Calculated properties

Task: estimate the LDA result for indium lithium oxide (InLiO) in #123 (+1.5% biaxial strain in the (110) plane).
Answer: mean density of states in a window of roughly ±0.2 eV centred on EF 0.158 states/eV per atom